Simulation summary

crystal & space group & case & functional & remark & result \\
\hline
amorphous mixed oxide of indium, gallium and zinc in the atomic proportions 1:3:2 & - & O atom (neighbours Ga at 1.82 Å (which has 4 O), Zn at 1.90 Å (4 O), In at 2.18 Å (5 O); 3.05 Å from the defect) at an O vacancy (charge 0; the missing O was bonded to 2 Ga and 1 Zn; nearest metals Ga at 1.7 Å, Ga at 1.7 Å, Zn at 2.8 Å, Ga at 3.2 Å and Ga at 3.3 Å) & HSE06 ΔSCF on r2SCAN geometries & not checked against measurements; a learned potential made the glass & E$_B$(O 1s) − ⟨E$_B$(O 1s, defect-free film)⟩ -0.32 eV \\
clean GaN(10$\bar{1}$0) & - & O atom (bonded to C, and to Ga of the surface) of intact adsorbed HCOOH, 1.01 nm⁻² coverage & PBEsol ΔSCF on r2SCAN+rVV10 geometries & not checked against measurements; at best metastable, as a reacted form is lower & O 1s core-electron binding energy shift (ΔCEBE) relative to O bound to C in an isolated HCOOH molecule -3.42 eV \\
amorphous Al2O3 on β-Ga2O3(-201) & - & O atom (bonded to 3 Ga at 1.87 to 1.99 Å; 2.9 Å from the defect's centre; 3.1 Å into the β-Ga2O3 from the interface) at an O vacancy (charge +2; 3.1 Å into the β-Ga2O3 from the interface) in a stack & r2SCAN ΔSCF on HSE06 geometries & atoms' shifts narrowly missed their lab check; one small model of the interface; the glass has partly ordered & total O 1s core-level shift referenced to the mean line of defect-free β-Ga$_2$O$_3$ 0.68 eV \\
amorphous In-Zn-O with In:Zn = 5:1 & - & O atom (neighbours Zn at 1.95 Å (which has 3 O), In at 2.08 Å (5 O), In at 2.11 Å (6 O), In at 2.34 Å (6 O); 2.98 Å from the defect) at interstitial H (charge -1; as H on metal; nearest metals Zn at 1.7 Å, In at 2.2 Å, In at 2.4 Å, Zn at 3.1 Å and In at 3.1 Å) & LAK ΔSCF on r2SCAN geometries & not checked against measurements; a learned potential made the glass; usually not the lowest form at this charge; includes a lasting rearrangement of the glass; without the cell's charged background, about 0.2 eV higher per unit of positive charge & E$_B$(O 1s) − ⟨E$_B$(O 1s, defect-free film)⟩ 0.40 eV \\
bare In0.5Ga0.5As(110) & - & O atom (bonded to O, and to Ga and In of the surface) of intact adsorbed O2, coverage 0.69 per nm² & HSE06 ΔSCF on r2SCAN+rVV10 geometries & not checked against measurements; the alloy is an ordered stand-in; a bond of the surface opens; less sure, as electrons probably drifted into a level that the hole pulls down & O 1s XPS peak shift in binding energy, referenced to O with 2 bonded H neighbours in H$_2$O vapour -3.60 eV \\
F-terminated m-HfO$_2$($\bar{1}$11) (18.3 F nm⁻²) & - & O atom (bonded to C and Al, and to Hf of the surface) of intact adsorbed AlMe2(OiPr), 0.76 nm⁻² coverage & r2SCAN ΔSCF on r2SCAN+rVV10 geometries & not checked against measurements; the surface is metastable, as it has a lower form; a bond of the surface opens & shift in oxygen 1s binding energy from that of oxygen bonded to carbon and aluminum in dimethylaluminium isopropoxide vapour 2.45 eV; initial-state part of the O 1s shift (relative to O bonded to C and Al in gaseous AlMe2(OiPr)) 3.70 eV; final-state (screening) part of the O 1s shift (relative to O bonded to C and Al in gaseous AlMe2(OiPr)) -1.25 eV \\
hexagonal La$_2$O$_3$ & P$\bar{3}$m1, no. 164 & Hf$_\text{La}$–V$_\text{O}$ pair, charge +1, on the O site with 6 La at 2.73 Å, atom: O with 1 Hf at 2.20 Å, 4 La at 2.67 to 2.79 Å and 2 O at 2.75 to 2.78 Å, 2.2 Å from the defect & HSE06 ΔSCF on r2SCAN geometries & such values missed their lab check & O 1s BE shift referenced to the same crystallographic site in the pristine host 0.28 eV; ΔE$_B$(O 1s) relative to the perfect-crystal O site average 0.02 eV \\
adsorbate-free Cu(100) & - & O atom (bonded to H and C, and to 2 Cu of the surface) of intact adsorbed iPrOH, 0.99 nm⁻² coverage & r2SCAN ΔSCF on r2SCAN+rVV10 geometries & not checked against measurements & core-level O 1s binding-energy shift (relative to O bonded to H and C in gaseous iPrOH, after adding the adsorbate-free surface's work function) -0.54 eV; initial-state part of the O 1s shift (relative to O bonded to H and C in gaseous iPrOH, after adding the adsorbate-free surface's work function) 2.65 eV; final-state (screening) part of the O 1s shift (relative to O bonded to H and C in gaseous iPrOH, after adding the adsorbate-free surface's work function) -3.19 eV \\